PBE run on Ge3N2O3 [Cmcm] (remark: doubtful) finished: directional harmonic mean hole mass ⟨1/mh*⟩⁻¹ = 0.797 mₑ
HSE06@PBE run on ZnCdS2 [P3m1] finished: calculated band gap = 2.4 eV
PBEsol run on Cu [Fm-3m], (110) surface, 7.5 Å film finished: surface energy σ = 1.9 J m⁻²; vs measured: Cu (Fm-3m): mean surface energy 1.72 J/m² (polycrystal)
PBEsol run on Ga3Al2As5 [Cm], Cd substituting for Ga (site 1 of 3), 1 in 9 (remark: doubtful) finished: substitution energy E_sub = 1.1 eV
PET-OMat-S (machine-learned potential) run on WPt6Al6 [Cm], neutral Al vacancy (site 2 of 4), 26-atom cell, from the pure elements finished: ΔEf = 2.4 eV
LDA run on Sn3Se2S4 [P-1], sheet, 2 layers (remark: doubtful) finished: average electron effective mass = 0.35 mₑ
PBEsol run on Al6CuNi2Pt(11-20) surface [P3m1], 6.1 Å thin film finished: surface energy σ = 1.6 J m⁻²
r2SCAN run on TiZr2HfO8 [I-4], antimony-on-titanium substitution, 1/4 substitution finished: cell spin magnetic moment = 0.999 μB, maximum spin magnetic moment on a single atom = 0.253 μB
PBEsol run on Co2NiSi6 [I4/mmm], (100) surface, 5.7 Å film finished: calculated band gap = 0.0 eV
PBEsol run on FeLiP [P4/nmm], selenium-on-phosphorus substitution, 1/8 substitution finished: substitution energy E_sub = 0.4 eV
PBEsol run on rhombohedral aluminum carbide(10-11) surface, 11.5 Å thin film finished: CBM depth below vacuum = 2.8 eV
PBEsol run on CuBa2O3(010) surface [Immm], 8.2 Å thin film finished: calculated minimum direct energy gap = 0.727 eV